First-principles data

CH3 overlayer on Rh(100), 1.16 nm² cell by rev-vdW-DF2 (remark: a forced packing, past saturation) => mean adsorption energy per adsorbate (negative if bound) (11.2 per nm²) -1.64 eV